1. SrScAg2 (P4/mmm, No. 123): HSE06 hybrid DFT (remark: doubtful: the average over energy may be far from the value at the Fermi level itself, and can even change the other way) electronic density of states near the Fermi level (within about 0.2 eV) 0.714 states/eV per atom
2. Ca6Al2C (C2/m, No. 12), cell parameters taken from Ca6Al2O: r²SCAN-L electronic density of states near the Fermi level (within about 0.2 eV) 1.114 states/eV per atom
3. RuNiMgGa (F-43m, No. 216), cell parameters taken from RuNiZnGa: HSE06 hybrid DFT electronic density of states near the Fermi level (within about 0.2 eV) 0.272 states/eV per atom, spin polarization around the Fermi energy -7.63 %, maximum local spin moment 0.155 μB
4. Sn2Si2CGe3 (Amm2, No. 38), at p = 6 GPa: SCAN electronic density of states near the Fermi level (within about 0.2 eV) 0.114 states/eV per atom
5. La3InO (P4/mmm): HSE06 hybrid DFT electronic density of states near the Fermi level (within about 0.2 eV) 0.701 states/eV per atom
6. CaAg2Ga4 (I4/mmm): rVV10 electronic density of states near the Fermi level (within about 0.2 eV) 0.438 states/eV per atom
7. Na2HgTe2 (P21/m, No. 11): SG4 electronic density of states near the Fermi level (within about 0.2 eV) 0.274 states/eV per atom
8. WC2 (R-3m, No. 166): DFT (PBEsol) electronic density of states near the Fermi level (within about 0.2 eV) 0.248 states/eV per atom